DFT results

At the a mean-field microkinetic model on RPBE//rev-vdW-DF2 (worse than guessing on published processes) level, Rh thermal ALD on Rh(111) (precursor: Rh(C5H4Et)(CO)2, reactant: O2) (doses: 10 Pa for 2 s then 100 Pa for 10 s, with 5 s purges) (remark: this model missed its lab check; the model has no sink for the precursor's carbon, so any that stays limits growth; unlimited, CVD-like growth from an endless supply of gas, with solid C favoured) shows a net Rh growth per cycle at 200 °C of 440 atoms/nm² and a net Rh growth per cycle at 300 °C of 1500 atoms/nm².